Simulation summary

[rev-vdW-DF2] CH3C(O)O adsorbed on Ir(100): net Bader charge of the adsorbate = -0.45 e, adsorbate-induced work function change, one adsorbate per 1.19 nm² = -0.75 eV, top harmonic vibrational frequency of the adsorbed species = 3076 cm-1